First-principles data

Crystal, Symmetry, System, Theory, Net spin moment of the cell [μB], Largest spin moment on one atom [μB]
GeSnSi4N8, P1, "B-for-Si substitution (site 4 of 4), 1 out of 8", RPBE, 0.998, 0.136